r2SCAN+rVV10 predicts that lithium tetrahydroxyborate [P2_1, no. 4] has a net magnetization of 0.00 μB per atom.
r²SCAN predicts that Zr2YSbO4 [P4/mmm, no. 123] has a V/N of 15.0 Å³/atom.